DFT results

Crystal & Functional & Interfacial work of separation [J/m^2] & Shortest film–substrate distance [Å] & Interface dipole [eV] \\
\hline
P$\bar{3}$m1 PtS$_{2}$ (0001)/P6$_{3}$/mmc InSe (0001) & r2SCAN+rVV10 & 0.240 & 3.43 & 0.0665 \\
P$\bar{3}$m1 Nd$_{2}$O$_{3}$ (01$\bar{1}$1)/P$\bar{3}$m1 La$_{2}$O$_{3}$ (01$\bar{1}$1) & r2SCAN+rVV10 & 2.08 & 2.32 & 0.151 \\
Fm$\bar{3}$m Na$_{2}$S (111)/P6$_{3}$/mmc GaS (0001) & r2SCAN+rVV10 & 0.206 & 2.96 & -0.240 \\
Fm-3m BaF2(110) on I-42d CuInS2(110) & r2SCAN+rVV10 & 0.550 & 2.09 & -2.05 \\